First-principles data

With r2SCAN meta-GGA, we obtain for an In atom (bonded to 5 O and 1 H; to 5 O without the defect; 1.96 Å from the defect) at interstitial H (charge -1; as H on metal; nearest metals Zn at 1.6 Å, In at 2.0 Å, Ga at 2.9 Å, Ga at 3.1 Å and In at 3.3 Å) in low-density amorphous InGaZnO4 (5.24 g/cm³) (remark: not checked against measurements; a learned potential made the glass; usually not the lowest form at this charge; without the cell's charged background, about 0.2 eV higher per unit of positive charge; with the core hole its sign may differ) an initial-state In 1s binding-energy shift (relative to its element's mean in the defect-free film) of -0.59 eV and an initial-state In 1s binding-energy shift (relative to the same atom without the defect) of -0.39 eV.